## CaCO3 (Ama2)
PBEsol results
calculated smallest direct gap: 4.885 eV